* tetragonal RuPt$_5$Pd$_4$ [P4/mmm, #123], (101) surface, 10.8 Å thick layer: HSE06 electron work function 5.01 eV